Simulation summary

[DFT (r2SCAN)] orthorhombic Ga3AlP3As in Pmm2, #25: calculated direct band gap = 1.844 eV